DFT results

rev-vdW-DF2 predicts that atomic O adsorbed on Mo(110) precovered with 1.7 acac per nm² (1.75 nm² cell, acac: acetylacetonate) (remark: this method missed its lab check on clean surfaces; the search may have missed a lower arrangement of the layer; the clean surface's cell may differ in width) has a change in E_ads with respect to the pristine surface (positive = less strongly bound) of -0.07 eV.
r2SCAN+rVV10//rev-vdW-DF2 gives H2O_ad on the ruthenium (10-15) facet already bearing Cp ligands at a surface density of 1.8 nm⁻² (slab area 1.69 × 10⁻¹⁴ cm² per cell) (remark: the same calculation in rev-vdW-DF2 missed its lab check on clean surfaces; the clean surface's cell may differ in width) a change in E_ads with respect to the pristine surface (positive = less strongly bound) of 0.19 eV.
RPBE//rev-vdW-DF2 gives SiH3CH3 adsorbed on Ni/Si-terminated NiSi(111) precovered with 0.6 iPr-dad per nm² (1.54 nm² cell, iPr-dad: 1,4-diisopropyl-1,4-diazabutadiene) (remark: the same calculation in rev-vdW-DF2 missed its lab check on clean surfaces; an adsorbed state may be short-lived; the clean surface's cell may differ in width) a change in E_ads with respect to the pristine surface (positive = less strongly bound) of 0.02 eV.